DFT results

[MACE-MPA-0 (machine-learned potential)] TiPd2Mg (P4/mmm): formation enthalpy = -0.64 eV atom⁻¹
[GGA-PBEsol] rhombohedral HgMgSeTe (R3m): crystallographic density Dx = 5.878 g/cm^3, avg. NN distance rNN = 2.677 Å, cell parameter a = 4.436 Å, unit-cell edge length c = 21.45 Å, mean Mg-site bond distance (CN = 4) = 2.676 Å
[PET-OMat-S (machine-learned potential)] monoclinic SnGe5N8 (Pm), +2.4% biaxial strain in the (001) plane: ΔE vs. the undeformed cell = 12.17 meV per atom, average in-plane normal stress (+ tensile, − compressive) = 5.913 GPa
[PET-OMat-S (machine-learned potential)] trigonal CrVTaC (P-3m1), at 3 GPa: volume = 12.5 Å^3/atom